When a surface Hf atom (bonded to 5 O, and to O and C of the adsorbate; 0.8 Å below the adsorbate-free surface's top heavy atom) beside intact adsorbed CO2 on pristine (001) facet of m-HfO2 (adsorbed at an areal density of 0.95/nm²) is calculated with r²SCAN on r²SCAN+rVV10 geometries (remark: the surface is metastable, as it has a lower form), the Bader charge of Hf (ground state) is 2.57 e and the Bader charge of Hf (with the core hole, counting its charge) is 2.71 e. We ran r²SCAN ΔSCF on r²SCAN+rVV10 geometries on a surface Zr atom (bonded to 6 O and H, and to C of the adsorbate; 1.5 Å below the adsorbate-free surface's top heavy atom) beside intact adsorbed Zr(NEtMe)4 on pristine (-111) facet of m-ZrO2 (adsorbed at an areal density of 0.75/nm²) (remark: its lab check passed, but had no case like this; its calibration, in a metal, may not carry over; less sure, as electrons probably drifted into a level that the hole pulls down; less sure for a transition metal in a compound) and found that its core-level Zr 3d5/2 binding energy (from the vacuum level of the adsorbate-free surface, calibrated to one measured line) is 186.64 eV.